Computed values

PBE gives ordered Cd0.5Hg0.5Te0.5Se0.5 (space group #6) (remark: doubtful: it includes the strain energy of another functional's geometry) a mixing energy relative to CdHgTe2 and CdHgSe2 in the P3m1 structure of 7.852 meV/atom.